According to r²SCAN+rVV10, TlDyTe2 [R-3m] has an energy of the cheapest swap of two unlike atoms of 1.93 eV.
At the DFT (r2SCAN) level, V4CrRu6Te [I4/mmm] shows a volume of 15.7 Å³/atom.